Simulation summary

HSE06 hybrid DFT predicts that Ag$_{3}$ScAs$_{2}$O$_{8}$ [C2/m] has a calculated E$_{g}$ of 2.6 eV.
r2SCAN meta-GGA gives Mg3RhBi [Pmma] an E$_{f}$ of -0.3 eV/atom.
r2SCAN meta-GGA gives La4Rh3Zn [Pmm2] an absorption cross section per particle volume (C$_{abs}$/V) for a small sphere immersed in water, 400 to 700 nm of 14 μm²/μm³ and an absorption cross section per particle volume (C$_{abs}$/V) for a small sphere immersed in water, 700 to 1350 nm of 5.4 μm²/μm³.
r2SCAN+rVV10 predicts that KNaCuBr4 [P-1] has an energy above hull (E$_{hull}$) of 57 meV per atom, a cohesive energy of 2.94 eV/atom and a density ρ of 3.71 g/cc.